Simulation summary

compound; case; theory; remark; result
isolated slab with 8 metal-atom layers built from bulk ferroelectric Pca21 HfO₂ in the (110) orientation; bulk P along [001], H₂O surface density of 2 per 36 Å² on each of the two faces; r2SCAN+rVV10; not checked against measurements; "mean metal–ligand bond distance ⟨d⟩ in metal layer 1 numbered from the surface and averaged over the two faces 2.091 angstrom; mean metal–ligand bond distance ⟨d⟩ in metal layer 2 numbered from the surface and averaged over the two faces 2.119 angstrom; mean metal–ligand bond distance ⟨d⟩ in metal layer 3 numbered from the surface and averaged over the two faces 2.129 angstrom; mean metal–ligand bond distance ⟨d⟩ in metal layer 4 numbered from the surface and averaged over the two faces 2.129 angstrom"
isolated slab with 2 metal-atom layers built from bulk ferroelectric Pca21 ZrO₂ in the (001) orientation; polar axis along c, 2 × (O → 2 F) per face per 27 Å² cell, face polarity as cut; r2SCAN+rVV10; "not checked against measurements; the film left that phase as it relaxed, and what it became depends on the search"; "avg. bond length (cation layer no. 1 from the +P surface) 2.099 angstrom; avg. bond length (cation layer no. 2 from the +P surface) 2.099 angstrom"
isolated slab with 5 metal-atom layers built from bulk ferroelectric Pca21 Hf₀.₅Zr₀.₅O₂ in the (101) orientation; spontaneous polarization along c, Hf/Zr/Hf/Zr plane sequence, bare slab; r2SCAN+rVV10; "not checked against measurements; it may have no barrier to the lower form; only metastable"; "avg. bond length (cation layer no. 1 from the +P surface) 2.065 angstrom; avg. bond length (cation layer no. 2 from the +P surface) 2.124 angstrom; avg. bond length (cation layer no. 3 from the +P surface) 2.149 angstrom; avg. bond length (cation layer no. 4 from the +P surface) 2.105 angstrom; avg. bond length (cation layer no. 5 from the +P surface) 2.056 angstrom"